{"compound": "zinc-blende AlAs", "space_group": "F-43m, cubic", "system": "at a pressure of 3 GPa", "method": "LDA", "average high-frequency dielectric constant": 9.366, "observed": "AlAs (zinc-blende, F-43m) at ambient pressure: electronic permittivity = 8.2"}
{"compound": "In2GaAlN4", "space_group": "I-4", "method": "PBEsol", "remark": "doubtful", "average high-frequency dielectric constant": 6.861, "n∞ (orientational average)": 2.619}
{"compound": "zinc-blende GaN", "system": "uniaxial ε_[111] = +3%, ε⊥ = 0", "method": "PBE", "remark": "doubtful", "average high-frequency dielectric constant": 6.473, "observed": "unstrained GaN (zinc blende, F-43m): electronic permittivity = 5.35 (single crystal, 300 K)"}
{"compound": "ordered WS1.5Se0.5", "space_group": "P3m1, trigonal", "system": "+1.2% (0001) biaxial strain", "method": "PBE+D3(BJ)", "remark": "doubtful", "average high-frequency dielectric constant": 12.18, "n∞ (orientational average)": 3.490}